DFT results

Li8Ge2SO7 (Pm) / DFT (PBE) / E_form: -1.85 eV/atom
chalcopyrite AgGaSe2, silver-site cadmium (Cd_Ag), doped with 12.5% cadmium / DFT (PBE) / calculated HOMO-LUMO gap: 0.000 eV